- Ag4Al7Ca3 (No. 2), neutral silver monovacancy (6-fold site), supercell size: 28 atoms: DFT (PBEsol) N(E) within ~0.4 eV of EF 0.404 states/eV per atom
- ZrO2 (P42/nmc), W substituting for Zr, 1 in 8: DFT (PBEsol) total magnetic moment per cell 2 μB, max. atomic spin moment ms 1.471 μB
- BrCl3Zn2 (No. 25), sulfur incorporated on the chlorine sublattice (site 3 of 3), site fraction 1/12: HLE17 total magnetic moment per cell 1.006 μB, max. atomic spin moment ms 0.598 μB
- AuSbSe3Sr(010) surface (No. 11), 8.0 Å thick: rMS-RPBEl VBM depth below vacuum 4.8 eV
- Ni2PdSc3 (No. 123): PET-OMat-S (machine-learned potential) ΔHf -0.6 eV/atom
- AlMoRu(110) surface (No. 107), 6.2 Å thick: HSE06 hybrid DFT N(E) within ~0.2 eV of EF 0.487 states/eV per atom
- Ag6BiS4SbSe4 (No. 1): DFT (PBEsol) ΔHf -0.1 eV/atom
- Cd4Al6O12Te (I-43m): DD-r2SCANH theoretical maximum gap around the Fermi energy 5.255 eV, theoretical HOMO-LUMO gap 5.255 eV
- LaBi3 (I4/mmm), (100) surface, 4.7 Å film: r2SCAN+SOC N(E) within ~0.2 eV of EF 0.641 states/eV per atom
- MnMoO6Te (No. 18), two-dimensional (2D) nanosheet, 2L: rVV10 (remark: not the ground state) EA 5.2 eV
- AuCrPt6 (No. 123), gallium incorporated on the gold sublattice, site fraction 1/4: OFR2 N(E) within ~0.4 eV of EF 1.046 states/eV per atom, electron spin polarization in an energy window around EF 29.66 %, max. atomic spin moment ms 2.685 μB
- CuFePd2 (No. 123): EAM (force field) (remark: doubtful: it relaxed to a cell whose proportions differ from the given one's by over 8%) arithmetic mean of the Voigt and Reuss shear moduli 47.36 GPa, aggregate Young's modulus Y (VRH) 129.7 GPa, elastic stiffness constant C11 245.7 GPa, elastic stiffness constant C12 105.3 GPa, elastic stiffness constant C13 150.6 GPa, elastic stiffness constant C33 181.7 GPa